Computed values

formula; symmetry; system; measured; theory; result
Ti4CoPd11; No. 38; -; -; PBEsol; cell volume per atom 14 Å^3/atom
HfSi2O6; C2/c; -; -; r²SCAN; net spin moment 0.0 μB per atom
SrMn3HfN5; No. 129; -; -; r²SCAN; cell volume per atom 14 Å^3/atom
NiCo3S4; No. 111; -; -; r²SCAN+rVV10; "ρ_calc 4.67 g/cm³; cohesive energy of the solid 4.39 eV/atom; electronic DOS g(E_F) 0.49 per eV per atom"
Na2Li2Mn2P2S; No. 107; -; -; r²SCAN; "modulus of elasticity in shear 34 GPa; modulus of elasticity in tension 82 GPa"
CsKSe; No. 62; -; -; r²SCAN; bulk modulus K 17 GPa
ScZrMn2Si2; No. 14; -; -; r²SCAN; net spin moment 0.0 μB per atom
Ba2AgC; No. 12; -; -; r²SCAN; "ρ_calc 5.08 g/cm³; energy above the convex hull of competing phases 57 meV/atom; cohesive energy of the solid 3.77 eV/atom; electronic DOS g(E_F) 0.61 per eV per atom"
MnGe(101) slab; No. 123; -; -; r²SCAN; work function φ 4.3 eV
Tl2InTaS5; No. 139; -; -; r²SCAN; net spin moment 0.0 μB per atom
Ta24Os5Au3; No. 21; -; -; r²SCAN; bulk modulus K 242 GPa
ZrNb3Fe8(20-21) slab; No. 156; -; -; r²SCAN; surface formation energy 2.6 J/m²
Hf3B; No. 193; -; -; r²SCAN; calculated band gap 0.0 eV
Th2Fe9Si; No. 156; -; -; r²SCAN; "maximum local magnetic moment 2.71 μB; μ_0M_s 0.00 T; absolute DOS spin polarization at E_F 0.00 %; ferromagnetic stabilization energy relative to the lowest competing magnetic order -10 meV per magnetic atom"
Na2BeB2O5; P21; -; -; HSE06; calculated E_g (direct) 5.31 eV
AuSiNS; No. 139; -; -; r²SCAN+rVV10; cell volume per atom 14 Å^3/atom
MgPdC; Pmmn; -; -; r²SCAN; "ρ_calc 5.46 g/cm³; energy above the convex hull of competing phases 344 meV/atom; cohesive energy of the solid 4.61 eV/atom; electronic DOS g(E_F) 0.27 per eV per atom"
CsAgCuF5; C2/c; -; -; r²SCAN+U+rVV10; "modulus of elasticity in shear 15 GPa; modulus of elasticity in tension 40 GPa"
Hf3Si5; No. 63; compare: mixture; -; BEEF-vdW against the same mixture relaxed again; ΔE vs. competing-phase mixture (BEEF-vdW) 1 meV/atom
TlIn3S5; No. 11; -; -; r²SCAN; formation enthalpy -0.7 eV/atom
ZnTe; No. 216; -; formation enthalpy -117.57 kJ/mol; HSE06+D3; formation enthalpy -0.5 eV/atom
Ta6GeBi; No. 123; -; -; r²SCAN; net spin moment 0.0 μB per atom
Fe3CoNi4B4; No. 39; -; -; r²SCAN; "ρ_calc 7.95 g/cm³; energy above the convex hull of competing phases 33 meV/atom; cohesive energy of the solid 5.41 eV/atom; electronic DOS g(E_F) 0.55 per eV per atom"
B3P3N8; No. 81; -; -; HSE06; cell volume per atom 8 Å^3/atom